Calculated properties

Task: estimate the optB86b-vdW result for monoclinic PdTlSe in C2/m, no. 12 (remark: doubtful: it includes the strain energy of another functional's geometry).
Answer: energy of formation -0.30 eV per atom

Q: What does HSE06 give for orthorhombic TaMoRuIr5 in Pmm2, no. 25 (remark: doubtful: it includes the strain energy of another functional's geometry)?
A: The energy of formation is -0.57 eV per atom.

Task: estimate the RPA@r2SCAN result for Zr2AlC MAX phase in P63/mmc.
Answer: energy of formation -0.76 eV per atom

Task: estimate the PBEsol result for rhombohedral CdMgSeTe in R3m, no. 160.
Answer: energy of formation -0.74 eV per atom

Task: estimate the r2SCAN+D3(BJ) result for ZrTaSn2Te8 in P2/m.
Answer: energy of formation -0.42 eV per atom

Task: estimate the r²SCAN result for Hf5TaGeC3 in P3m1.
Answer: energy of formation -0.63 eV per atom

Task: estimate the BEEF-vdW result for monoclinic NbW2S6 in Cm, no. 8 (remark: doubtful: it includes the strain energy of another functional's geometry).
Answer: energy of formation -0.91 eV per atom

Q: What does LDA give for chalcopyrite CdSiAs2 in I-42d?
A: The energy of formation is -0.10 eV per atom.
In the lab, it shows a formation enthalpy of -74.5 kJ/mol.

Q: What does HSE06 give for cubic SrGeS3 in Pm-3m, no. 221?
A: The energy of formation is -0.75 eV per atom.

Task: estimate the r2SCAN+D3(BJ) result for beta-indium monoselenide (P63/mmc symmetry prior to optimization).
Answer: energy of formation -0.67 eV per atom
When InSe (phase not stated) is measured, the formation enthalpy is -118 kJ/mol (powder, 298.15 K, uncertainty 13 kJ/mol, auxiliary data not documented, oxygen combustion calorimetry).

Q: What does MACE-MPA-0 (machine-learned potential) give for hexagonal Ni2B3 in P63/mmc, no. 194 (remark: doubtful: it relaxed to a cell whose proportions differ from the given one's by over 8%)?
A: The energy of formation is 0.02 eV per atom.

Task: estimate the vdW-DF2 result for Mg2Y2Rh4SnSi3 in C2/m (P-1 order with 46% unlike pairs) (remark: doubtful: it includes the strain energy of another functional's geometry).
Answer: energy of formation -0.64 eV per atom

Q: What does PBEsol give for tetragonal Mo3Au2 in I4/mmm, no. 139?
A: The energy of formation is 0.16 eV per atom.

Q: What does HSE06 give for Hg3Zn3S4Se2 in P3m1?
A: The energy of formation is -0.55 eV per atom.

Q: What does r²SCAN give for monoclinic NbTaW4CN5 in Pm, no. 6?
A: The energy of formation is -0.60 eV per atom.

Task: estimate the RPA@r2SCAN result for Hf2TiNiSi4 in Pmm2.
Answer: energy of formation -0.33 eV per atom